HSEsol predicts that ZrNbO$_4$F (P222$_1$, #17) has a computed band gap of 4.75 eV. r2SCAN meta-GGA gives ScNi$_3$B$_2$ (Imma, #74) a computed band gap of 0.00 eV. HSE06 hybrid DFT gives GdGaO3 (Pnma) a computed band gap of 5.83 eV. HSE06 hybrid DFT predicts that NaLuTe$_2$ (R-3m, #166) has a computed band gap of 1.89 eV. an optimally tuned hybrid with spin-orbit coupling predicts that SrAg$_2$SnS$_4$ (I222, #23) has a computed band gap of 1.49 eV. HSE06 hybrid DFT predicts that Hg$_3$BeSe$_4$ (P-43m, #215) has a computed band gap of 0.85 eV. HSEsol gives ordered Ba$_2$Zr$_{0.125}$Ti$_{0.875}$Se$_4$ (Cm, #8) a computed band gap of 2.72 eV. HSE06 hybrid DFT predicts that InRuO$_4$ (I4$_1$md, #109) has a computed band gap of 1.83 eV.